Computed values

| crystal | symmetry | method | static dielectric constant ε_0 |
|---|---|---|---|
| LaWN₃ | P2₁/m | DFT (PBEsol) | 26.4 |